{"compound": "planar-constrained hexagonal h-ZnO with 16.7% of the cations replaced by Mg", "system": "clamped to the wurtzite phase's (0001) plane at -1% biaxial strain, one quasi-random Zn40Mg8O48 cell", "method": "r²SCAN+rVV10", "effective coordination number of Zn": 3.2, "average first-shell bond length of Zn [Å]": 1.885, "effective coordination number of Mg": 4.0, "average first-shell bond length of Mg [Å]": 1.929, "effective coordination number of O": 3.3, "average first-shell bond length of O [Å]": 1.891}